{"compound": "YHf2N3", "space_group": "P-3m1", "system": "+2% uniaxial strain along [0001], other dimensions held", "method": "DFT-HSE06", "remark": "without LO-TO splitting", "maximum zone-center phonon frequency (no LO-TO splitting) [cm⁻¹]": 511}
{"compound": "LaAu2Pt3", "space_group": "Cmmm", "method": "DFT-PBEsol", "remark": "without LO-TO splitting", "maximum zone-center phonon frequency (no LO-TO splitting) [cm⁻¹]": 220}
{"compound": "VWGe2Si2", "space_group": "C2/m", "system": "on the lattice of TaWGe2Si2", "method": "DFT-r2SCAN", "electron-phonon resistivity at 300 K [uOhm cm]": 22.0}
{"compound": "Cu2In", "space_group": "Cmcm", "system": "+1% biaxial strain in the (001) plane", "method": "PBEsol+D3(BJ)", "cell volume per atom [Å³/atom]": 14.1}
{"compound": "MgAuZn2", "space_group": "I4/mmm", "method": "DFT-r2SCAN", "remark": "without LO-TO splitting", "maximum zone-center phonon frequency (no LO-TO splitting) [cm⁻¹]": 265}
{"compound": "PtZnF4", "space_group": "I-4", "method": "DFT-PBEsol", "ΔH_f [eV/atom]": -1.49}
{"compound": "BeInAlTeSe3", "space_group": "P1", "system": "at a pressure of 1.5 GPa", "method": "DFT-HSE06", "calculated energy gap [eV]": 2.21}
{"compound": "Pd2HgCu3", "space_group": "P4/mmm", "method": "WC", "mean density of states in a window of roughly ±0.2 eV centred on E_F [states/eV per atom]": 0.292}